Calculated properties

## amorphous InGaZnO₄ cooled from the melt at 270 K/ps, Zn atom (bonded to 5 O and 1 H; to 6 O without the defect; 1.85 Å from the defect) at an O vacancy holding one H (charge +1; as H on metal; the missing O was bonded to 2 In and 2 Zn; nearest metals Zn at 2.0 Å, Zn at 2.0 Å, In at 2.1 Å, Zn at 3.2 Å and Ga at 3.3 Å)
r2SCAN meta-GGA results
remark: such values missed their lab check; a learned potential made the glass; includes a lasting rearrangement of the glass; the sign means little, as η is near 1
⁶⁷Zn NQCC (C_Q): -3.9 MHz
electric field gradient asymmetry parameter: 0.91